{"compound": "Ni3Si", "space_group": "Pm-3m, no. 221", "system": "Cd impurity, chemical-potential range limited by precipitation of the pure elements or by vacancies forming spontaneously, without other compounds as competing phases", "method": "r2SCAN meta-GGA", "remark": "this method missed its lab check; this route is in doubt", "activation energy for Ni-vacancy-mediated diffusion at equilibrium under Ni-rich conditions, referenced to the most stable site [eV]": 3.56, "activation energy for Ni-vacancy-mediated diffusion at equilibrium under Si-rich conditions, referenced to the most stable site [eV]": 1.82}